Calculated properties

F-covered Si(100)-p(2×1) with all dimers doubly occupied (one F per dimer Si), surface F atom (bonded to Zr of the adsorbate; 2.6 Å above the adsorbate-free surface's top heavy atom; one of 2 alike) beside reacted Zr(NMe2)4 (split into C4H12F2N2Zr (with F2 from the slab, with no bond to the surface) and 2 × C2H6N (on Si)), areal coverage of 0.85 per square nanometer by r2SCAN+rVV10 (remark: other products may be lower) => substrate–adsorbate bond distance d(F–Zr) 1.96 Å